PET-OMat-S (machine-learned potential) predicts that cubic Co2AlSi (#225) has a bulk modulus K of 197 GPa.

Stillinger-Weber (force field) gives Hg2Zn7CdS4Se6 (Cm) a bulk modulus K of 74 GPa.

GGA-PBEsol gives PdNiAu6 (I4/mmm) a bulk modulus K of 183 GPa.

PET-OMAD-S (machine-learned potential) predicts that orthorhombic W2IrRh5 (#38) has a bulk modulus K of 304 GPa.

MACE-MPA-0 (machine-learned potential) predicts that cubic La3Li3Sb4 (#220) has a bulk modulus K of 39 GPa.

GGA-PBEsol gives Ta3Ni4 (I4/mmm) a bulk modulus K of 233 GPa.

GGA-PBEsol predicts that tetragonal TaMo2 (#123) has a bulk modulus K of 259 GPa.

GGA-PBEsol predicts that tetragonal NaAgGa2Se4 (#82) has a bulk modulus K of 46 GPa.

GGA-PBEsol predicts that monoclinic Nb2Mo2CN3 (#10) has a bulk modulus K of 356 GPa.

GGA-PBEsol gives Co2PdNi (I-4m2) a bulk modulus K of 222 GPa.

PET-OMat-S (machine-learned potential) predicts that tetragonal Ag2FeCuAs2O8 (#81) (remark: doubtful: it relaxed to a cell whose proportions differ from the given one's by over 8%) has a bulk modulus K of 50 GPa.

PET-MAD-S 1.6 (machine-learned potential) gives tetragonal Hf4C3N (#123) a bulk modulus K of 222 GPa.